{"formula": "Mo2Re2FeCoGa2", "sg": "P-4m2", "xc": "PET-OMat-S (machine-learned potential)", "lowest q = 0 optical phonon frequency ν_opt (minus sign if imaginary) [1/cm]": 79.39}
{"formula": "monoclinic intermetallic Ta2Au", "sg": "C2/m, No. 12", "xc": "DFT-PBEsol", "density of states within about 0.2 eV of the Fermi energy [states/eV per atom]": 0.808, "Hill shear modulus [GPa]": 65.47, "aggregate Young's modulus Y (VRH) [GPa]": 177.4, "polycrystalline Poisson's ratio ν (Hill average)": 0.355, "longitudinal sound speed in the polycrystalline material [km/s]": 4.050, "polycrystalline transverse sound velocity [km/s]": 1.920}
{"formula": "orthorhombic HfZrLiCuSn4", "sg": "Pmm2, No. 25", "xc": "AM05", "remark": "doubtful: it includes the strain energy of another functional's geometry", "enthalpy of formation [eV/atom]": -0.32}
{"formula": "tetragonal intermetallic PtNi2In", "sg": "I-4m2, No. 119", "xc": "DFT-PBEsol", "density of states within about 0.2 eV of the Fermi energy [states/eV per atom]": 1.265, "average Fermi velocity [10⁵ m/s]": 2.342}